Computed values

saddle point for the gas-phase AlH(CH3)2 + SiH2Cl2 → Al(SiHCl2)(CH3)2 + H2 silylation reaction, singlet path / ωB97X-D3(BJ) / magnitude of the imaginary wavenumber 1188 cm⁻¹ / length of the extra aluminum-hydrogen bond connecting the two reaction partners 1.69 Å / Mayer bond order for the additional inter-reactant Al-H bond 0.29 / sum of Hirshfeld atomic charges Σq over the fragment from reactant 1 0.06 e